First-principles data

ReNb$_3$S$_4$Se$_4$ [P3m1, No. 156] by GFN1-xTB (tight binding) => lowest optical phonon at the zone centre (negative if imaginary) -34.58 cm⁻¹
CsSnClI2 [Pmmm] by PET-MAD-S 1.6 (machine-learned potential) => lowest optical phonon at the zone centre (negative if imaginary) -82.50 cm⁻¹
KLaZr$_2$O$_6$ [Pmm2, No. 25] by SevenNet-0 (machine-learned potential) => lowest optical phonon at the zone centre (negative if imaginary) 40.82 cm⁻¹
NaMgVO4 [Cmcm] by PET-OMat-S (machine-learned potential) => lowest optical phonon at the zone centre (negative if imaginary) 98.53 cm⁻¹
CoNi$_3$Si$_8$ [Pmmm, No. 47] by GFN1-xTB (tight binding) => lowest optical phonon at the zone centre (negative if imaginary) -79.92 cm⁻¹
Mg3As2 [P-3m1], on the lattice of Mg3Sb2 by r2SCAN => lowest optical phonon at the zone centre (negative if imaginary) -80.12 cm⁻¹
Sc3InN4 [Cmmm] by r²SCAN+SOC => lowest optical phonon at the zone centre (negative if imaginary) 139.6 cm⁻¹
ordered InSb$_{0.75}$P$_{0.25}$ [P$\bar{4}$3m, No. 215] by PBEsol => lowest optical phonon at the zone centre (negative if imaginary) 40.67 cm⁻¹
Na$_4$MgAu [I422, No. 97] by MACE-MPA-0 (machine-learned potential) => lowest optical phonon at the zone centre (negative if imaginary) 34.80 cm⁻¹
CuGaAl [Pmmm, No. 47] by LDA => lowest optical phonon at the zone centre (negative if imaginary) 58.59 cm⁻¹
L10 NiFe [P4/mmm, No. 123], pressure: 3 GPa by PBEsol => lowest optical phonon at the zone centre (negative if imaginary) 216.8 cm⁻¹
BaTaIr6Si4 [P6/mmm] by PET-OMat-S (machine-learned potential) => lowest optical phonon at the zone centre (negative if imaginary) -98.32 cm⁻¹
ordered Si$_{0.5}$Ge$_{0.5}$ [P3m1, No. 156] by PBE => lowest optical phonon at the zone centre (negative if imaginary) 55.55 cm⁻¹
LiInSe$_2$ [P3m1, No. 156] by MACE-MPA-0 (machine-learned potential) => lowest optical phonon at the zone centre (negative if imaginary) 42.84 cm⁻¹
Li$_6$In$_5$Ga [P3m1, No. 156] by SevenNet-0 (machine-learned potential) => lowest optical phonon at the zone centre (negative if imaginary) 19.07 cm⁻¹
NbW [Cmmm, No. 65] by PBE => lowest optical phonon at the zone centre (negative if imaginary) 164.4 cm⁻¹